Calculated properties

## Lu3Co11B4 (P6/mmm)
r2SCAN meta-GGA results
ΔH_f: -0.31 eV atom⁻¹

## Al7Ca2 (R-3m)
r2SCAN meta-GGA results
ΔH_f: -0.22 eV atom⁻¹

## VScO3 (Pnma)
r2SCAN+U+rVV10 results
ΔH_f: -3.21 eV atom⁻¹

## ordered CoGa0.5Al0.5 (P4/mmm)
r2SCAN meta-GGA results
ΔH_f: -0.36 eV atom⁻¹

## LiTCB (P-43m)
r2SCAN meta-GGA results
ΔH_f: -0.03 eV atom⁻¹

## SrLa4H10 (R-3m)
r2SCAN meta-GGA results
ΔH_f: -0.71 eV atom⁻¹

## WZrO4 (P2/c)
r2SCAN meta-GGA results
ΔH_f: -2.72 eV atom⁻¹

## VCuO3 (Im-3)
r2SCAN meta-GGA results
ΔH_f: -1.84 eV atom⁻¹

## Ni3Ti7 (P6_3mc)
r2SCAN meta-GGA results
ΔH_f: -0.19 eV atom⁻¹

## Fe10O11 (P-1)
r2SCAN+U results
ΔH_f: -1.47 eV atom⁻¹

## Ga2Co21B6 (Fm-3m)
r2SCAN meta-GGA results
ΔH_f: -0.11 eV atom⁻¹

## CoFe4Si (P4/mmm)
r2SCAN meta-GGA results
ΔH_f: -0.16 eV atom⁻¹